Calculated properties

Formula, Symmetry, System, Method, Result
Mg2CoCuN2, Pmmm, -, PBEsol+DMFT, maximum long-time d-shell magnetic moment in the paramagnetic phase 1.638 μ_B; largest unscreened (instantaneous) d-shell local moment 1.917 μ_B
CaMg5As4, P-3m1, -1% biaxial strain in the (0001) plane, mBJ, reciprocal of the direction-averaged inverse hole effective mass 0.320 m0